Computed values

We ran GGA-PBE on In₂Te₅ (diindium pentatelluride) (I4/m) and found that its direction-averaged hole mass mh (harmonic mean) is 0.533 m_0, its Hill-averaged shear modulus GH is 10.64 GPa, its E_VRH is 24.49 GPa, its single-crystal elastic constant C11 is 26.89 GPa and its single-crystal elastic constant C12 is -3.51 GPa.